Au₃Hf₂Pt₃ in #155, 197Au Mössbauer spectrum | r2SCAN | quadrupole splitting (Au) -3.01 mm/s | field gradient Vzz (Au) -26.2 ×10²¹ V/m² | field gradient's asymmetry (Au) 0.73